An O atom (bonded to 2 In, 1 Ga and 1 Zn at 1.81 to 2.37 Å) in InGaZnO₄ quenched into the amorphous state at 270 K ps⁻¹ (pristine structure from quench run 5) was studied in LAK on r2SCAN geometries (remark: such values missed their lab check; a learned potential made the glass), where its C_Q (e²qQ/h) of ¹⁷O equals -4.54 MHz.